Task: estimate the r²SCAN on HSE06 geometries result for a boron monovacancy in hexagonal boron nitride (at the measured lattice, charge 0, spin 1/2, about C2v symmetry, nucleus: B with 3 N at 1.41 to 1.46 Å, 2.96 Å from the atom with the most spin, mean of 2 alike) (remark: may be spin-contaminated).
Answer: e²qQ/h for ¹¹B 3.50 MHz and N↑ − N↓ in the atom's Voronoi cell -0.001 electrons